First-principles data

According to mBEEF, 3R-silver indium oxide (remark: doubtful: it includes the strain energy of another functional's geometry) has a formation energy of -1.2 eV per atom.

According to PBEsol, Os2MnCoSn8 intermetallic (P42_12, no. 90) (2 + 2 superlattice) has a volume of 19 Å³ per atom.